Calculated properties

With VASP (PBE, rigid bands), we obtain for H|Ge1Si1|H at −3% strain with 15×10¹² electrons per cm² a Stark-effect gap shift ΔEg of 62 meV, a V_gate of 2.59 V and a capacitance-equivalent SiO₂ thickness of 1.64 nm.
Calculations on F|Si2Ge1|H with 20×10¹² holes per cm² with our DFT code (LDA, charged gate) yield a Stark-effect gap shift ΔEg of -66 meV.
With VASP (PBE, rigid bands), we obtain for CH3|Ge2Si1|H with 8×10¹² holes per cm² a Stark-effect gap shift ΔEg of 54 meV.
With VASP (PBE, rigid bands), we obtain for Br/Si₄/H (electrons, ns = 1.25×10¹³ cm⁻²) a Stark-effect gap shift ΔEg of 32 meV and a capacitance-equivalent SiO₂ thickness of 1.51 nm.
With our DFT code (LDA, rigid bands), we obtain for Br|Ge2|H at −2.5% strain with 15×10¹² electrons per cm² a Stark-effect gap shift ΔEg of 27 meV.
Calculations on H|Si4|CH3 at +1.5% strain with 17×10¹² electrons per cm² with our DFT code (LDA, rigid bands) yield a Stark-effect gap shift ΔEg of -41 meV, a V_gate of 1.76 V and a capacitance-equivalent SiO₂ thickness of 1.77 nm.
Calculations on H|Ge2Si1|H at −1% strain with 5×10¹² electrons per cm² with our DFT code (LDA, charged gate) yield a Stark-effect gap shift ΔEg of 26 meV, a V_gate of 1.25 V and a capacitance-equivalent SiO₂ thickness of 1.83 nm.
Calculations on CCH|Si1Ge4Si1|H at +0.5% strain with 4×10¹² holes per cm² with our DFT code (LDA, charged gate) yield a Stark-effect gap shift ΔEg of -56 meV, a V_gate of 0.987 V and a capacitance-equivalent SiO₂ thickness of 2.22 nm.